We ran DD-RSH-CAM on monoclinic barium thiocyanate (No. 15) and found that its theoretical DD-RSH-CAM band gap is 6.78 eV. We ran r2SCAN meta-GGA on the (310) surface of tetragonal Zr2Co2In (No. 127) and found that its surface formation energy is 1.82 J/m². We ran r2SCAN+rVV10 on neutral Va_Ba in orthorhombic BaPd2Zn2 (No. 70) and found that its change in net spin moment caused by a single vacancy is 0.00 μ_B. We ran HSE06 hybrid DFT on TlSrVO4 (P212121) and found that its theoretical minimum direct band gap is 4.46 eV. We ran r2SCAN meta-GGA on orthorhombic Mn3Al2Ge (No. 65) and found that its magnetization allowing for noncollinear spins is 0.00 T and its energy gain of the most stable spin configuration, collinear or otherwise, over ferromagnetic alignment is 111 meV per magnetic atom. We ran r2SCAN meta-GGA on H_i in orthorhombic La3Mg5 (No. 65) and found that its binding energy of a single interstitial H atom is 0.68 eV, its change in cell volume induced by one extra hydrogen atom is -0.4 Å^3 and its change in total magnetic moment of the cell on adding one H atom is 0.00 μ_B. We ran vdW-DF3-opt2 on the (0001) surface of rhombohedral Sr4Te3 (No. 166) and found that its WF is 3.43 eV. We ran DFT (PBEsol) on VTe4 (P4/mcc) (compare: elements) and found that its V_0 (PBEsol) is 27.13 A^3/atom, its PBEsol formation energy is -0.192 eV per atom and its maximum atomic moment m_max at the PBEsol level is 0.00 μ_B. We ran r2SCAN meta-GGA on orthorhombic LiZn2Ga (No. 59) and found that its volumetric mass density is 5.95 g/cc, its decomposition energy (negative if stable) is 38 meV atom⁻¹, its cohesive energy per atom is 2.01 eV per atom and its D(E_F) is 0.22 per eV per atom. When rhombohedral SmZnPO (No. 166) is calculated with HSE06 hybrid DFT (remark: 4f levels left out), the theoretical VBM–CBM gap is 2.02 eV. When the (210) surface of orthorhombic BaPdIn (No. 57) is calculated with r2SCAN meta-GGA, the surface formation energy is 0.62 J/m². When tetragonal Y4AlSe3 (No. 139) is calculated with r2SCAN meta-GGA, the enthalpy of formation is -1.65 eV per atom. When monoclinic LiGeTaO5 (No. 15) is calculated with r2SCAN meta-GGA, the volumetric mass density is 5.62 g/cc, the decomposition energy (negative if stable) is 13 meV atom⁻¹ and the cohesive energy per atom is 5.93 eV per atom. We ran r2SCAN meta-GGA on Cs2TiTe3O12 (R-3m) and found that its magnetic moment per atom is 0.00 μB per atom. We ran r2SCAN meta-GGA on the (112) surface of CaPdHg5 (P4/mmm) and found that its surface formation energy is 0.52 J/m². When triclinic scandium pyrogermanate (No. 2) is calculated with r2SCAN meta-GGA, the bulk elastic modulus is 158 GPa.